We ran PBEsol on Ta2Ru (space group P-3m1) and found that its E_f is -0.3 eV per atom.

We ran r2SCAN on PbCd4S3Se2 (space group R3m) and found that its E_f is -0.7 eV per atom.

When LiRuO3 (space group R3c) is calculated with RPA@r²SCAN, the E_f is -1.3 eV per atom.

When Mo2WSi3C6 (space group P3m1) is calculated with PET-OMat-S (machine-learned potential), the E_f is 0.1 eV per atom.

When Li8Sn (space group I4/mmm) is calculated with OFR2 (remark: doubtful: the cell isn't fully relaxed), the E_f is -0.2 eV per atom.

We ran PBE on TaMnP (space group Pnma) and found that its E_f is -0.8 eV per atom.

When MnP2 (space group P6/mmm) is calculated with PBEsol (remark: not the ground state), the E_f is 0.4 eV per atom.

When VMnIr2 (space group P4/mmm) is calculated with MACE-MPA-0 (machine-learned potential), the E_f is -0.4 eV per atom.

We ran LDA on LaPtGaSi (space group Cmcm) and found that its E_f is -1.0 eV per atom.

We ran HSE06 on MnNi6Cu (space group P4/mmm) and found that its E_f is -0.1 eV per atom.

We ran PET-MAD-S 1.6 (machine-learned potential) on RbLiAg2Te2 (space group P-3m1) and found that its E_f is -0.7 eV per atom.

When Cu2CdGeS2Te2 (space group P1) is calculated with PBEsol, the E_f is -0.2 eV per atom.